Computed values

r²SCAN predicts that the Ni_{Ga} defect in GaTa2C MAX phase (space group P63/mmc, #194) (1 in every 8 substituted) has an average DOS within approximately ±0.4 eV of the Fermi level of 0.369 states/eV per atom. PET-OMat-S (machine-learned potential) gives the V_{In} (q = 0) defect (site 3 of 6) in In2NP (space group Cm, #8) (relative to the pure elements, supercell of 36 atoms) an E_f of 4.27 eV. MS0 gives Sn3K2Te5(100) (space group C2/m, #12) (13.6 Å thick layer) (remark: doubtful: it includes the strain energy of another functional's geometry) an E_surf of 0.14 J/m2. GGA-PBEsol gives the (10-11) surface of Ce2SeF4 (space group R-3m) (10.5 Å film) a net magnetic moment μ of 0.29 Bohr magnetons per atom. r²SCAN+rVV10 predicts that Ni2Pd(0001) (space group P-3m1, #164) (12.4 Å thick layer) has an average DOS within approximately ±0.2 eV of the Fermi level of 1.009 states/eV per atom, a spin polarization near EF of -64.76 % and a largest local magnetic moment (spin contribution) of 0.983 Bohr magnetons. r²SCAN predicts that a (10-10) film of Pd2Te3 (about 11 Å thick) has an electron work function of 4.77 eV. HSE predicts that the (010) surface of GaAl2As2Sb (space group Imm2) (6.2 Å film) has an E_vac − E_VBM of 5.04 eV. LAK gives the Hg_{Ag} defect in CuAgK2Te2 (space group P-6m2, #187) (1 in every 4 substituted) a computed widest gap in the density of states around EF of 0.243 eV and a computed HOMO-LUMO gap of 0.000 eV. r²SCAN predicts that ZnAuAgPd2 (space group Cmcm, #63) has an average DOS within approximately ±0.4 eV of the Fermi level of 0.248 states/eV per atom, a GH of 46.08 GPa, a Young's modulus (Voigt–Reuss–Hill average) of 125.2 GPa, a formation energy referenced to the I4/mmm phases of Pd2Au2Zn and Pd2Ag2Zn of -21.31 meV atom⁻¹, a νH of 0.358 and a polycrystalline longitudinal sound velocity of 4.080 km/s. r²SCAN+SOC predicts that the Ta_{Hf} defect in WZr3HfC5 (space group R3m, #160) (1 in every 4 substituted) (remark: doubtful: the cells may differ in a second way, such as a distortion that only some of them made, so their differences needn't come from the stated change) has an average DOS within approximately ±0.4 eV of the Fermi level of 0.189 states/eV per atom. r²SCAN gives Ti substituting for Al (site 2 of 2) in CaAl2O4 (space group P21/m) (1 in 16) a computed widest gap in the density of states around EF of 3.636 eV and a computed HOMO-LUMO gap of 0.981 eV. GGA-PBEsol predicts that the (100) surface of Mg2Si (space group P4/nmm) (8.3 Å film) has an E_surf of 0.81 J/m2.